Simulation summary

Q: What does LAK with a full core hole on r2SCAN geometries give for an O atom (neighbours Zn at 1.91 Å (which has 4 O), Zn at 1.93 Å (4 O), In at 2.10 Å (6 O)) in amorphous In-Zn-O with In:Zn = 2:1 (defect-free, quenched sample 5, 1 eV broadening, energy scale calibrated to ZnO's measured peak) (remark: such values missed their lab check; a learned potential made the glass)?
A: The O K-edge XANES onset energy at σ = 0.25 Mb is 531.20 eV, the center of gravity of the O K-edge absorption from 528 to 548 eV is 538.35 eV, the energy of the 1st of 4 peaks in the oxygen K-edge X-ray absorption spectrum is 535.0 eV, the energy position of oxygen K-edge XANES peak 2 of 4 is 536.7 eV, the energy of the 3rd of 4 absorption maxima at the oxygen K edge is 540.6 eV and the X-ray absorption peak energy Ep (O K edge, 4th of 4 peaks) is 543.8 eV.

Q: What does r2SCAN with half a core hole give for an O atom (neighbours Ga at 1.94 Å (which has 6 O), Ga at 1.97 Å (5 O), In at 2.06 Å (5 O); 2.81 Å from the defect) at an O vacancy (charge 0; the missing O was bonded to 2 In and 1 Ga; nearest metals In at 2.2 Å, In at 2.3 Å, Ga at 2.9 Å, In at 3.0 Å and Zn at 3.4 Å) in amorphous oxide with a metal composition of In:Ga:Zn = 2:3:1 (1 eV broadening, energy scale calibrated to ZnO's measured peak) (remark: such values missed their lab check; a learned potential made the glass; it may ionize in a larger cell)?
A: The O K-edge XANES onset energy at σ = 0.25 Mb is 530.29 eV, the center of gravity of the O K-edge absorption from 528 to 548 eV is 538.93 eV, the energy of the 1st of 3 peaks in the oxygen K-edge X-ray absorption spectrum is 531.2 eV, the energy position of oxygen K-edge XANES peak 2 of 3 is 534.9 eV and the energy of the 3rd of 3 absorption maxima at the oxygen K edge is 540.6 eV.